Q: What does PW91 give for GaB₂N₂P (P3m1, #156)?
A: The hole effective mass (harmonic mean over directions) is 0.376 m0.

Q: What does LDA give for CaPbO₃ (I4/mcm, #140)?
A: The calculated minimum direct band gap is 0.309 eV.

Q: What does MACE-MPA-0 (machine-learned potential) give for CuZnCr₄O₈ (I-4m2, #119) (remark: doubtful)?
A: The lowest zone-center optical phonon frequency (negative if imaginary) is 116.0 cm-1.

Task: estimate the SevenNet-0 (machine-learned potential) result for a sheet of Hf₃S₄Se₂ (-1% uniaxial strain in its plane, at right angles to a shortest lattice vector).
Answer: total energy per atom referenced to zero strain 0.680 meV atom⁻¹ and uniaxial stress (tension positive) -0.557 N/m